## α-MnTe in P63/mmc
r2SCAN meta-GGA results
heat of formation: -0.56 eV per atom
lab value: formation enthalpy -111.3 kJ/mol (NiAs type)

## hexagonal Ge3 Ti5 in P63/mcm, double counting: fixed, bands: r2scan, kelvin: 600
r2SCAN+DMFT at 600 K with a fixed double counting results
magnetic-ion character at the poorer band edge in DMFT, set to 0 if gapless or if a wide band determines the gap: 0.00 %

## MnIn4 in Im-3m, (211) surface
r2SCAN meta-GGA results
surface energy γ: 0.68 J/m^2

## TiTaRu2 in Fm-3m, (221) surface
r2SCAN meta-GGA results
surface energy γ: 2.57 J/m^2

## thortveitite (Sc2Si2O7) in C2/m
derived from r2SCAN and from AFQMC on cohesion (with the RPA's size correction) results
volumetric cohesive energy from auxiliary-field quantum Monte Carlo: 0.5926 eV/Å³

## L10 FePt(102)
r2SCAN meta-GGA results
vacuum work function: 4.22 eV

## cubic RbGeI3
AFQMC on cohesion (against r2SCAN) results
ΔE_coh (AFQMC − DFT): 0.06 eV per atom

## SiTe in R3m
r2SCAN+rVV10 results
shear modulus of elasticity: 39 GPa
Young's modulus (Y): 91 GPa

## Bi3InS6 in R3m
rev-vdW-DF2 results
heat of formation: -0.44 eV per atom

## orthorhombic Sr2Ge(001)
r2SCAN meta-GGA results
surface energy γ: 0.57 J/m^2

## kagome Fe3Sn2(0001) in R-3m
r2SCAN meta-GGA results
surface energy γ: 0.94 J/m^2

## tetragonal Cd5 S4 Te1(210) in I-4
r2SCAN+rVV10 results
surface energy γ: 0.52 J/m^2